Calculated properties

formula, system, functional, remark, O 1s BE shift (initial state only) vs. mean O BE of the defect-free film [eV], "O 1s binding energy shift without final-state effects, relative to the same atom in the absence of the defect [eV]"
amorphous InZnO_x (In/Zn = 1/3), "O atom (bonded to 2 In and 2 Zn; 2.70 Å from the defect) at an O vacancy holding two H (charge 0; as two H on metals; the missing O was bonded to 1 In and 3 Zn; nearest metals Zn at 2.1 Å, Zn at 2.1 Å, Zn at 2.3 Å, In at 2.3 Å and Zn at 3.2 Å)", r²SCAN, not checked against measurements; a learned potential made the glass; with the core hole its sign may differ, 0.10, 0.02